DFT results

Formula & Space group & System & Method & Remark & Result \\
\hline
(11$\bar{2}$0)-oriented rhombohedral Mg$_2$Cd$_3$S$_3$Se$_2$ surface & R3m & 8.3 Å thin film & PBEsol+D3 & doubtful: it includes the strain energy of another functional's geometry & specific surface energy 0.65 J/m2 \\
monoclinic Pd$_{10}$CdNi & C2/m & - & HSE06 & - & density of electronic states g(E) within roughly 0.4 eV on either side of the Fermi level 0.563 states/eV per atom; DOS spin polarization near E$_F$ -48.99 %; maximum local spin moment 1.599 Bohr magnetons; enthalpy of mixing ΔH$_{mix}$ from the C2/m end members Pd$_5$Ni and Pd$_5$Cd -2.843 meV per atom \\
ScI3 & R-3 & sheet, 1 layer & HISS & - & theoretical lowest direct bandgap 3.889 eV \\
(100)-oriented monoclinic Ba$_3$Pt$_7$Ga$_2$ surface & C2/m & 4.6 Å thin film & HSE06 & doubtful: it includes the strain energy of another functional's geometry & specific surface energy 0.93 J/m2 \\
Si7C3 & Cm & Bi substituting for Si (site 4 of 7), 1 in 21 & LDA & doubtful: it includes the strain energy of another functional's geometry & substitutional energy 1.91 eV \\
hexagonal Ta$_2$S$_3$ & P6$_3$22 & $\mathrm{Nb_{Ta}}$ defect (site 1 of 3), 1 in every 24 substituted & PBEsol & - & substitutional energy -0.21 eV \\
tetragonal STO & - & $\mathrm{Au_{Ti}}$ defect, 1 in every 8 substituted & LDA & doubtful & net spin magnetization integrated over the cell 0.112 Bohr magnetons; maximum local spin moment 0.045 Bohr magnetons \\
monoclinic Sn$_3$Ge$_{12}$Si & Pm & - & r2SCAN & - & theoretical energy separation between the highest filled and lowest empty states 0.000 eV \\
CsCl-type PdIn & - & $\mathrm{Ti_{In}}$ defect, 12.5% Ti doping & PBEsol+DMFT & - & largest persistent d-electron local moment in the paramagnet 0.484 Bohr magnetons; largest instantaneous d-electron local moment 1.674 Bohr magnetons \\
hexagonal Ti$_6$VSb$_2$ & P$\bar{6}$2m & $\mathrm{N_{i}}^{0}$ defect, 27-site supercell & r2SCAN & - & maximum host-atom displacement Δr$_{max}$ 0.415 Å \\
orthorhombic Cs$_2$IrOCl$_5$ & Cmcm & - & HISS & - & theoretical largest E$_g$ near the Fermi energy 3.558 eV; theoretical energy separation between the highest filled and lowest empty states 3.558 eV; maximum local spin moment 0.879 Bohr magnetons \\
(10$\bar{1}$0)-oriented hexagonal Sc$_3$CoIn surface & P6$_3$/mmc & 5.9 Å thin film & PBEsol+DMFT & - & largest persistent d-electron local moment in the paramagnet 0.067 Bohr magnetons; largest instantaneous d-electron local moment 1.373 Bohr magnetons; quasiparticle mass enhancement 1/Z 1.015 \\
tetragonal PtAu$_2$Zn & P4mm & - & PET-OMAD-S (machine-learned potential) & - & Voigt–Reuss–Hill shear modulus 30.33 GPa; modulus of elasticity (Hill average) 85.85 GPa; elastic tensor component C$_{11}$ 217.6 GPa; elastic tensor component C$_{12}$ 135.5 GPa; elastic tensor component C$_{13}$ 160.4 GPa; elastic tensor component C$_{33}$ 178.0 GPa \\
(11$\bar{2}$0)-oriented trigonal CdHg$_2$ZnS$_4$ surface & P3m1 & 4.0 Å thin film & HSEsol & - & VBM depth below vacuum 6.40 eV \\
hexagonal CsZnAs & P$\bar{6}$m2 & - & HSE06 & - & average volume per atom 31.2 Å³/atom \\
(11$\bar{2}$0)-oriented NiAs-type titanium monoselenide surface & - & 6.7 Å thin film & r2SCAN+SOC & doubtful: it includes the strain energy of another functional's geometry & specific surface energy 0.91 J/m2 \\
monoclinic Ag$_2$Te$_2$S & C2/m & - & PET-OMAD-S (machine-learned potential) & without LO-TO splitting & maximum zone-center phonon frequency (no LO-TO splitting) 286 cm-1 \\
monoclinic monocalcium aluminate & P2$_1$/m & - & mBJ & - & theoretical largest E$_g$ near the Fermi energy 7.035 eV; theoretical energy separation between the highest filled and lowest empty states 7.035 eV \\
VIrCuGa & - & (110) film, about 10 Å thick, with Ag for the outermost Cu & PBEsol & - & density of electronic states g(E) within roughly 0.2 eV on either side of the Fermi level 0.721 states/eV per atom; DOS spin polarization near E$_F$ -15.74 %; maximum local spin moment 1.056 Bohr magnetons \\
(100)-oriented tetragonal Pd$_7$CuAs$_2$ surface & I4/mmm & 4.0 Å thin film & r2SCAN & - & work function 4.62 eV \\
tetragonal La$_2$PtZn$_3$Ga$_4$ & P$\bar{4}$m2 & - & HSE06 & - & density of electronic states g(E) within roughly 0.4 eV on either side of the Fermi level 0.355 states/eV per atom \\
(100)-oriented tetragonal Zr$_2$Zn$_3$ surface & P4/mbm & 12.9 Å thin film & PBEsol & - & work function 3.43 eV \\
monoclinic RhPoAt & C2/m & nanosheet, 2L & HSE06+D3(BJ) & - & theoretical lowest direct bandgap 1.237 eV \\
(001)-oriented monoclinic Cd$_3$O$_2$Cl$_2$ surface & P2$_1$/c & 14.9 Å thin film & EV93 & - & CBM depth below vacuum 3.68 eV \\